## WCu5 [P6322], P = 12 GPa
GGA-PBE results
DOS within ~0.4 eV of EF: 0.640 states/eV per atom

## Hf5NbN6 [P-3m1], under biaxial strain of -0.5% in the (0001) plane
GGA-PBEsol results
DOS within ~0.4 eV of EF: 0.316 states/eV per atom

## PtAu [P4/mmm]
GGA-PBEsol results
remark: doubtful
DOS within ~0.4 eV of EF: 0.813 states/eV per atom
energy relative to the R-3m ordering: 53.41 meV/atom

## Ru11Co [Pmm2]
LAK results
DOS within ~0.4 eV of EF: 0.873 states/eV per atom
spin polarization ratio near the Fermi energy: 0.51 %
maximum atom-resolved spin moment: 1.961 Bohr magnetons